Computed values

Compound  Symmetry  Functional  Result
Heusler Pd$_2$ZrIn  -  PBEsol  calculated density 9.98 g cm⁻³; decomposition energy ΔE$_d$ (compound minus competing phases) -21 meV/atom; D(E$_F$) 0.69 per eV per atom
monoclinic Fe$_3$Ni$_8$  C2/m  r2SCAN  calculated density 8.85 g cm⁻³; decomposition energy ΔE$_d$ (compound minus competing phases) 33 meV/atom; cohesive energy of the solid 4.75 eV per atom; D(E$_F$) 0.81 per eV per atom